First-principles data

| crystal | functional | log10 of the holes per cm³ | acceptor level [eV] | log10 of the compensating charge per cm³ | supersaturation [eV] |
|---|---|---|---|---|---|
| 10^20.2 cm⁻³ Al-doped 4H-SiC from growth at 1425 °C and anion share 1 | r²SCAN | 19.77 | 0.160 | 15.58 | 0.283 |